First-principles data

When TaNbO$_5$ (Pm) is calculated with WC, the calculated largest gap near E$_F$ is 1.649 eV and the calculated HOMO-LUMO energy gap ΔE$_{HL}$ is 1.649 eV.